Q: What does finite-field PBEsol give for those unreacted O-H bonds that were held in place (5 per cell) around the step O-H* + Si(nPr)Cl3 → O-SiCl3* + C3H8 on α-cristobalite SiO2(101) with a single-silanol density of 4.9 nm⁻² (1.6 nm² surface cell) (remark: not checked against measurements; the product may have lower forms; each bond is taken as a local mode)?
A: The ΣI_IR of their stretches (after the step, E ∥ surface normal) is 38 km/mol.

Task: estimate the finite-field PBEsol result for those unreacted Si-H bonds that were held in place (4 per cell) around the step Si-H* + SiMe3(NMe2) → Si-SiMe3* + HNMe2 on H-terminated Si(111) (one H per surface Si atom) (1.2 nm² surface cell) (remark: not checked against measurements; the product may have lower forms; each bond is taken as a local mode).
Answer: ΣI_IR of their stretches (after the step, E ∥ surface normal) 41 km/mol